First-principles data

Q: What does r²SCAN + spin-orbit coupling give for trigonal CaRe3(OH)3S4·3H2O in P-3?
A: The magnitude of the valence-band spin splitting is 0.00 meV, the linear-in-k valence-band spin-splitting parameter is 0.00 eV Å, the conduction band spin-splitting energy is 0.00 meV and the SOC-induced spin-splitting parameter α (conduction band) is 0.00 eV Å.

Task: estimate the r²SCAN + spin-orbit coupling result for CaHfCl6 in P-31c.
Answer: magnitude of the valence-band spin splitting 0.00 meV, linear-in-k valence-band spin-splitting parameter 0.00 eV Å, conduction band spin-splitting energy 0.00 meV and SOC-induced spin-splitting parameter α (conduction band) 0.00 eV Å

Q: What does r²SCAN + spin-orbit coupling give for monoclinic Ca3OSe2 in C2/c?
A: The magnitude of the valence-band spin splitting is 0.00 meV, the linear-in-k valence-band spin-splitting parameter is 0.00 eV Å, the conduction band spin-splitting energy is 0.00 meV and the SOC-induced spin-splitting parameter α (conduction band) is 0.00 eV Å.

Q: What does r²SCAN + spin-orbit coupling give for orthorhombic Ag2BiAsS4 in Imma?
A: The magnitude of the valence-band spin splitting is 0.00 meV, the linear-in-k valence-band spin-splitting parameter is 0.00 eV Å, the conduction band spin-splitting energy is 0.00 meV and the SOC-induced spin-splitting parameter α (conduction band) is 0.00 eV Å.

Task: estimate the r²SCAN + spin-orbit coupling result for hexagonal TlYSeS in P6_3mc.
Answer: magnitude of the valence-band spin splitting 0.00 meV, linear-in-k valence-band spin-splitting parameter 0.08 eV Å and conduction band spin-splitting energy 0.00 meV

Q: What does r²SCAN + spin-orbit coupling give for orthorhombic Rb2CdCl3F in Immm?
A: The magnitude of the valence-band spin splitting is 0.00 meV, the linear-in-k valence-band spin-splitting parameter is 0.00 eV Å, the conduction band spin-splitting energy is 0.00 meV and the SOC-induced spin-splitting parameter α (conduction band) is 0.00 eV Å.

Task: estimate the r²SCAN + spin-orbit coupling result for monoclinic K3Al4(PO4)2F9 in P2_1/m.
Answer: magnitude of the valence-band spin splitting 0.00 meV, linear-in-k valence-band spin-splitting parameter 0.00 eV Å, conduction band spin-splitting energy 0.00 meV and SOC-induced spin-splitting parameter α (conduction band) 0.00 eV Å

Q: What does r²SCAN + spin-orbit coupling give for monoclinic C5H2F4N2 in P2_1/c?
A: The magnitude of the valence-band spin splitting is 0.00 meV, the linear-in-k valence-band spin-splitting parameter is 0.00 eV Å, the conduction band spin-splitting energy is 0.00 meV and the SOC-induced spin-splitting parameter α (conduction band) is 0.00 eV Å.

Q: What does r²SCAN + spin-orbit coupling give for orthorhombic Ba3B2N4 in P2_12_12_1?
A: The magnitude of the valence-band spin splitting is 10 meV and the conduction band spin-splitting energy is 0.00 meV.

Q: What does r²SCAN + spin-orbit coupling give for SrCa(SO4)2 in P-3m1?
A: The magnitude of the valence-band spin splitting is 0.00 meV, the linear-in-k valence-band spin-splitting parameter is 0.00 eV Å, the conduction band spin-splitting energy is 0.00 meV and the SOC-induced spin-splitting parameter α (conduction band) is 0.00 eV Å.

Task: estimate the r²SCAN + spin-orbit coupling result for monoclinic C14H15N3O in P2_1.
Answer: magnitude of the valence-band spin splitting 0.00 meV and conduction band spin-splitting energy 0.00 meV

Q: What does r²SCAN + spin-orbit coupling give for trigonal Tl3Mg2CdF9 in P-3m1?
A: The magnitude of the valence-band spin splitting is 0.00 meV, the linear-in-k valence-band spin-splitting parameter is 0.00 eV Å, the conduction band spin-splitting energy is 0.00 meV and the SOC-induced spin-splitting parameter α (conduction band) is 0.00 eV Å.

Q: What does r²SCAN + spin-orbit coupling give for orthorhombic Li3Mg2F7 in Cmc2_1?
A: The magnitude of the valence-band spin splitting is 0.00 meV and the conduction band spin-splitting energy is 0.00 meV.

Task: estimate the r²SCAN + spin-orbit coupling result for monoclinic NbS2Br2 in C2/m.
Answer: magnitude of the valence-band spin splitting 0.00 meV, linear-in-k valence-band spin-splitting parameter 0.00 eV Å, conduction band spin-splitting energy 0.00 meV and SOC-induced spin-splitting parameter α (conduction band) 0.00 eV Å

Task: estimate the r²SCAN + spin-orbit coupling result for tetragonal NaBeVO4 in I-4.
Answer: magnitude of the valence-band spin splitting 0.00 meV and conduction band spin-splitting energy 0.00 meV

Task: estimate the r²SCAN + spin-orbit coupling result for monoclinic Cs2SrZn2S4 in C2/m.
Answer: magnitude of the valence-band spin splitting 0.00 meV, linear-in-k valence-band spin-splitting parameter 0.00 eV Å, conduction band spin-splitting energy 0.00 meV and SOC-induced spin-splitting parameter α (conduction band) 0.00 eV Å

Q: What does r²SCAN + spin-orbit coupling give for cubic spinel ZnIn2S4?
A: The magnitude of the valence-band spin splitting is 0.00 meV, the linear-in-k valence-band spin-splitting parameter is 0.00 eV Å, the conduction band spin-splitting energy is 0.00 meV and the SOC-induced spin-splitting parameter α (conduction band) is 0.00 eV Å.

Q: What does r²SCAN + spin-orbit coupling give for rhombohedral Cs2NaBiCl6 in R-3?
A: The magnitude of the valence-band spin splitting is 0.00 meV, the linear-in-k valence-band spin-splitting parameter is 0.00 eV Å, the conduction band spin-splitting energy is 0.00 meV and the SOC-induced spin-splitting parameter α (conduction band) is 0.00 eV Å.

Task: estimate the r²SCAN + spin-orbit coupling result for Rb4Ge(P2S6)2 in C2/c.
Answer: magnitude of the valence-band spin splitting 0.00 meV, linear-in-k valence-band spin-splitting parameter 0.00 eV Å, conduction band spin-splitting energy 0.00 meV and SOC-induced spin-splitting parameter α (conduction band) 0.00 eV Å

Q: What does r²SCAN + spin-orbit coupling give for tetragonal Rb2KHg2Cl7 in I4/mmm?
A: The magnitude of the valence-band spin splitting is 0.00 meV, the linear-in-k valence-band spin-splitting parameter is 0.00 eV Å, the conduction band spin-splitting energy is 0.00 meV and the SOC-induced spin-splitting parameter α (conduction band) is 0.00 eV Å.

Task: estimate the r²SCAN + spin-orbit coupling result for rhombohedral NaAg2Be2F7 in R32.
Answer: magnitude of the valence-band spin splitting 40 meV, linear-in-k valence-band spin-splitting parameter 0.16 eV Å and conduction band spin-splitting energy 0.00 meV

Task: estimate the r²SCAN + spin-orbit coupling result for Na2TeBr6 in R-3.
Answer: magnitude of the valence-band spin splitting 0.00 meV, linear-in-k valence-band spin-splitting parameter 0.00 eV Å, conduction band spin-splitting energy 0.00 meV and SOC-induced spin-splitting parameter α (conduction band) 0.00 eV Å

Q: What does r²SCAN + spin-orbit coupling give for RhSi3P3 in P21?
A: The magnitude of the valence-band spin splitting is 8 meV and the conduction band spin-splitting energy is 16 meV.

Task: estimate the r²SCAN + spin-orbit coupling result for triclinic C17H12ClNO2 in P-1.
Answer: magnitude of the valence-band spin splitting 0.00 meV, linear-in-k valence-band spin-splitting parameter 0.00 eV Å, conduction band spin-splitting energy 0.00 meV and SOC-induced spin-splitting parameter α (conduction band) 0.00 eV Å